First-principles data

| formula | space group | system | functional | remark | result |
|---|---|---|---|---|---|
| In$_8$PAs$_6$Sb | No. 8 | neutral vacant arsenic site (Va$_{As}$) (site 2 of 6), 32-atom supercell, elemental reference states | r²SCAN+D4 | doubtful: it includes the strain energy of another functional's geometry | formation energy 2.76 eV |
| Ge$_2$C | No. 119 | (100) surface plane, 5.2-Å-thick slab | MACE-MPA-0 (machine-learned potential) | - | surface energy 1.06 J/m2 |
| Cr$_2$MnSe$_4$ | No. 227 | - | r2SCAN meta-GGA | - | largest spin moment on one atom 4.331 μB |
| Al$_4$AgYGe$_2$ | No. 166 | - | DFT (PBEsol) | - | density of states within about 0.2 eV of the Fermi level 0.208 states/eV per atom; shear modulus (Hill average) 45.43 GPa; Young's modulus (Hill average) 115.5 GPa; elastic constant C11 150.1 GPa; elastic constant C12 60.81 GPa; elastic constant C13 47.52 GPa |
| Ag2V3S6Se | P-62m | - | r2SCAN meta-GGA | - | formation energy -0.84 eV/atom |
| In2AlBSb4 | P1 | neutral In vacancy (site 1 of 2), 32-atom cell, from the pure elements | r2SCAN meta-GGA | - | formation energy 1.53 eV |
| ZrCu4Al8 | Immm | neutral Al vacancy (14-fold site), 26-atom cell, from the pure elements | DFT (PBEsol) | - | formation energy 0.74 eV |
| MoW$_3$S$_6$Se$_2$ | No. 187 | neutral vacant tungsten site (Va$_{W}$) (next to 6 S), periodic cell with 36 atoms | HSE06 hybrid DFT | - | calculated widest gap near the Fermi level 0.922 eV; calculated gap between filled and empty levels 0.922 eV |